Simulation summary

We ran PET-OMat-S (machine-learned potential) on a (100) slab of GeMoZr (Pnma, #62) (t_film = 14.0 Å) and found that its specific surface energy is 2.4 J m⁻².
We ran HISS on the (010) surface of Sr2ScZrO6 (P21/c) (8.7 Å film) (remark: doubtful: it includes the strain energy of another functional's geometry) and found that its specific surface energy is 1.1 J m⁻².
When a (100) slab of Co3FeNi2 (C2/m, #12) (t_film = 10.4 Å) is calculated with MEAM (force field), the specific surface energy is 2.0 J m⁻².
When the (100) surface of AuSn (Pnma) (13.0 Å film) is calculated with TM (remark: doubtful: it includes the strain energy of another functional's geometry), the specific surface energy is 0.9 J m⁻².
When a (110) slab of Ni4Pd (I4/mmm, #139) (t_film = 9.0 Å) is calculated with HSE (remark: doubtful: it includes the strain energy of another functional's geometry), the specific surface energy is 1.3 J m⁻².
When a (001) slab of Fe4NiPd4 (I4/mmm, #139) (t_film = 3.6 Å) is calculated with r2SCAN+rVV10 (remark: doubtful: it includes the strain energy of another functional's geometry), the specific surface energy is 2.2 J m⁻².
We ran r2SCAN+rVV10 on a (100) slab of NbPd8Ti2 (C2/m, #12) (t_film = 13.2 Å) (remark: doubtful: it includes the strain energy of another functional's geometry) and found that its specific surface energy is 2.4 J m⁻².
When a (10-10) slab of Po3Ra2Sr (P-3m1, #164) (t_film = 17.4 Å) is calculated with r²SCAN, the specific surface energy is 0.6 J m⁻².